DFT results

rhombohedral La2IrCu3(11-23) surface (space group R-3m)
functional: r2SCAN meta-GGA
work function: 2.64 eV

orthorhombic La3Mg4Rh4(0 0 1) surface (space group Immm)
functional: r2SCAN meta-GGA
work function: 3.25 eV

hexagonal Sc2Fe3Al(11-20) surface (space group P63/mmc)
functional: r2SCAN meta-GGA
work function: 3.80 eV

orthorhombic Nb4GaC2(1 3 0) surface (space group Cmcm)
functional: DFT (PBEsol)
work function: 4.31 eV

hexagonal ordered Cs0.75K0.25(10-11) surface (space group P63/mmc)
functional: r2SCAN+rVV10
work function: 1.99 eV

tetragonal Ti4MnRu3(1 1 8) surface (space group P4/mmm)
functional: r2SCAN meta-GGA
work function: 3.72 eV

rhombohedral Nb3O(11-23) surface (space group R-3c)
functional: r2SCAN meta-GGA
work function: 4.13 eV

orthorhombic Ta3WRu(1 5 0) surface (space group Cmcm)
functional: r2SCAN meta-GGA
work function: 3.95 eV